the first activated complex in the wet oxidation of the Ga-P bond of GaP cluster Ga(OH)$_2$(H$_2$O)-PH$_2$ by H$_2$O$_2$ in aqueous solution (4 further explicit waters, etchant at 1 mol/L, multistep oxidation; at this point: Ga-O forms and 2 H transfers) was studied in ωB97M-V/SMD//B3LYP-D4, where its Ga-P Wiberg bond order (bond to the leaving group) equals 0.95, its intrinsic atomic orbital charge on the central Ga equals 1.05 e, its intrinsic atomic orbital charge on the leaving P equals -0.21 e and its Ga-O Wiberg bond order (forming bond) equals 0.30.